{"compound": "4H-SiC", "system": "carbon-hydrogen pair (C_Si–H_i), 4H polytype, charge 0, spin 1/2, on the hexagonal site of Si, about Cs symmetry", "method": "PBEsol on HSE06 geometries", "total spin population on the C atoms [electrons]": 0.69, "total spin population on the H atoms [electrons]": 0.05, "total spin population on the Si atoms [electrons]": 0.27}